Computed values

SevenNet-l3i5 (machine-learned potential) gives tetragonal CuLaMg2Ba in P4/mmm (remark: without LO-TO splitting) a highest phonon wavenumber at q = 0 (without LO–TO splitting) of 287 cm^-1.

HSE06 gives tetragonal Ni3Ru3GeSi5 in P4mm (remark: without LO-TO splitting) a highest phonon wavenumber at q = 0 (without LO–TO splitting) of 427 cm^-1.

r2SCAN gives rhombohedral CsIO3 (cesium iodate) in R3m (remark: without LO-TO splitting) a highest phonon wavenumber at q = 0 (without LO–TO splitting) of 772 cm^-1.

r2SCAN gives AuNiS2 in P2/c (remark: without LO-TO splitting) a highest phonon wavenumber at q = 0 (without LO–TO splitting) of 386 cm^-1.

PET-MAD-S 1.6 (machine-learned potential) predicts that monoclinic ordered LiCNSe0.5S0.5 in Pm (remark: without LO-TO splitting) has a highest phonon wavenumber at q = 0 (without LO–TO splitting) of 2159 cm^-1.

PET-MAD-S 1.6 (machine-learned potential) predicts that tetragonal Hg2PoTe in P4/mmm ([110] axis strained uniaxially by +3%) (remark: without LO-TO splitting) has a highest phonon wavenumber at q = 0 (without LO–TO splitting) of 117 cm^-1.

PET-OMat-S (machine-learned potential) gives tetragonal ordered HfCuGe0.5Si0.5As in P-4m2 (remark: without LO-TO splitting) a highest phonon wavenumber at q = 0 (without LO–TO splitting) of 281 cm^-1.

SevenNet-l3i5 (machine-learned potential) gives In7N3Sb2As2 in P1 (remark: without LO-TO splitting) a highest phonon wavenumber at q = 0 (without LO–TO splitting) of 370 cm^-1.

LDA predicts that AlNb2Mo in Fm-3m (remark: without LO-TO splitting) has a highest phonon wavenumber at q = 0 (without LO–TO splitting) of 324 cm^-1.

PBEsol predicts that tetragonal Li2Au2La in I4/mmm (remark: without LO-TO splitting) has a highest phonon wavenumber at q = 0 (without LO–TO splitting) of 376 cm^-1.

PET-OMat-S (machine-learned potential) predicts that MnPd2Sb in Fm-3m (on the lattice of MnNi2Sb) (remark: without LO-TO splitting) has a highest phonon wavenumber at q = 0 (without LO–TO splitting) of 251 cm^-1.

PBEsol gives rhombohedral AgF2H in R-3m (remark: doubtful; without LO-TO splitting) a highest phonon wavenumber at q = 0 (without LO–TO splitting) of 1578 cm^-1.

HSE06 predicts that Nb3WMo4 in P4/mmm (remark: without LO-TO splitting) has a highest phonon wavenumber at q = 0 (without LO–TO splitting) of 270 cm^-1.

PET-OMat-S (machine-learned potential) gives tetragonal RhCoHf2 in P4/mmm (remark: without LO-TO splitting) a highest phonon wavenumber at q = 0 (without LO–TO splitting) of 164 cm^-1.

PET-OMAD-S (machine-learned potential) gives an atomically thin sheet of ordered GeSe0.5Te0.5 (biaxial in-plane strain ε = +0.75%) (remark: without LO-TO splitting) a highest phonon wavenumber at q = 0 (without LO–TO splitting) of 219 cm^-1.

MACE-MPA-0 (machine-learned potential) gives trigonal Al3Sc9O2 in P-3m1 (remark: without LO-TO splitting) a highest phonon wavenumber at q = 0 (without LO–TO splitting) of 399 cm^-1.